With r2SCAN+rVV10, we obtain for Sc₅GeS₄ (I4/m) (remark: 97% if the elements aren't told apart) a Wulff area fraction of the main facet family of 63 %.